Q: What does MACE-MPA-0 (machine-learned potential) give for the point defect P_As (site 4 of 6) in In5AlAs6 (indium aluminum arsenide) (P1, no. 1) (on 1 of 12 sublattice sites)?
A: The ΔE_sub is -0.05 eV.

Q: What does DFT-PBE give for the point defect Al_Si in sinoite (Si2N2O) (on 1 of 12 sublattice sites) (remark: doubtful: it includes the strain energy of another functional's geometry)?
A: The ΔE_sub is 1.69 eV.

Q: What does PET-OMat-S (machine-learned potential) give for Zn substituting for Pt in L11 PtCu (R-3m) (1 in 16)?
A: The ΔE_sub is -0.23 eV.

Q: What does LAK give for the point defect Bi_Ti in MgB2TiO6 (R-3, no. 148) (on 1 of 4 sublattice sites) (remark: doubtful: it includes the strain energy of another functional's geometry)?
A: The ΔE_sub is 7.45 eV.

Q: What does DFT (LDA) give for the point defect Si_Ga in GaBAs2 (R3m, no. 160) (on 1 of 7 sublattice sites) (remark: doubtful: it includes the strain energy of another functional's geometry)?
A: The ΔE_sub is 0.86 eV.

Task: estimate the PET-MAD-S 1.6+D3(BJ) (machine-learned potential) result for Al substituting for Cd in CdSnSb2 (I-42d) (under +0.75% of biaxial strain in the (001) plane, 1 in 8).
Answer: ΔE_sub 0.05 eV

Task: estimate the WC result for the point defect Li_Mg in a sheet of MgH2O2 (on 1 of 7 sublattice sites) (remark: doubtful: it includes the strain energy of another functional's geometry).
Answer: ΔE_sub 4.37 eV

Q: What does DFT-r2SCAN give for As substituting for P (next to 3 Ga and 1 In) in InGa2P3 (Cm) (under -3.6% of biaxial strain in the (11-20) plane ({110} on the underlying cubic axes), 1 in 12)?
A: The ΔE_sub is 0.13 eV.